DFT results

Formula; Space group; Case; Functional; Remark; Result
gallium nitride (GaN); -; nearest-neighbor N_i–Fe_Ga pair, in its lowest form at each charge; HSE06 hybrid DFT; not checked against measurements; "relaxation volume in charge state -1 with the Fermi level at the valence band maximum 10.2 Å3; relaxation volume ΔV_rel of the -1 charge state, Fermi energy at the conduction band edge 4.1 Å3; formation energy shift per percent of tensile biaxial (001) strain, q = -1, at EF = EV -200 meV/%; minimum ∂E_form/∂ε over orientations, uniaxial tension along [100] with lateral relaxation, charge state -1, Fermi level at Ev -103 meV/%; strain coefficient of the formation energy (tension positive) for uniaxial loading along [100] with free lateral relaxation, most positive over orientations, charge -1, Fermi level at EV -50 meV/%"
cubic Y2O3; Ia-3; interstitial Au, in the lowest form on its migration path; DFT (PBEsol); not checked against measurements; "relaxation volume in charge state +1 with the Fermi level at the valence band maximum 15.3 Å3; relaxation volume ΔV_rel of the +1 charge state, Fermi energy at the conduction band edge 19.4 Å3"
alpha-quartz SiO2; P3221; B on Si's site next to Sn on Si's site, in its lowest form at each charge; r2SCAN meta-GGA; not checked against measurements; "relaxation volume in charge state -1 with the Fermi level at the valence band maximum 0.0 Å3; relaxation volume ΔV_rel of the -1 charge state, Fermi energy at the conduction band edge -14.9 Å3; formation energy shift per percent of tensile biaxial (001) strain, q = -1, at EF = EV -15 meV/%; minimum ∂E_form/∂ε over orientations, uniaxial tension along [100] with lateral relaxation, charge state -1, Fermi level at Ev -32 meV/%; strain coefficient of the formation energy (tension positive) for uniaxial loading along [100] with free lateral relaxation, most positive over orientations, charge -1, Fermi level at EV 37 meV/%"
HfZrO4; Pc; C on O's site next to Mg on Hf's site, an ordered alloy, in its lowest form at each charge; HSE06 hybrid DFT; not checked against measurements; "relaxation volume in charge state -2 with the Fermi level at the valence band maximum 7.2 Å3; relaxation volume ΔV_rel of the -2 charge state, Fermi energy at the conduction band edge 3.7 Å3; formation energy shift per percent of tensile biaxial (001) strain, q = -2, at EF = EV -62 meV/%; ∂E_form/∂ε for [100] uniaxial loading with free lateral relaxation, tensile strain positive, charge -2, Fermi energy at the VBM 110 meV/%"
theta-Al2O3; C2/m; interstitial Zn, in the lowest form on its migration path; HSE06 hybrid DFT; "a rival form or path lies close; not checked against measurements"; V_rel (q = 0) 17.6 Å3
gallium arsenide (GaAs); -; W_Ga, in its lowest form at each charge; DD-r²SCAN; the spin is unsure; "V_rel (q = 0) 3.5 Å3; minimum dE_f/dε over defect orientations for biaxial tensile strain in the (001) plane, charge state 0 -26 meV/%; (dE_f/dε_∥)_max over orientations, (001) biaxial strain, tension positive, q = 0 -3 meV/%; strain derivative of the defect formation energy for uniaxial stress along [110] (tensile strain positive), charge state 0, minimum over defect orientations -13 meV/%; rate of change of the formation energy with uniaxial-stress tensile strain along [110], q = 0, highest value over orientations -1 meV/%"
cubic diamond (C); -; nearest-neighbor V_C–S_C pair, in the lowest form on its migration path; DFT (PBEsol); the same calculation in r2SCAN missed its lab check; V_rel (q = 0) 1.2 Å3
IrO2; P42/mnm; I trapped at a vacancy of Ir, I next to 6 O; r2SCAN meta-GGA; rough, from a coarse k-mesh; relaxation volume 8.2 Å3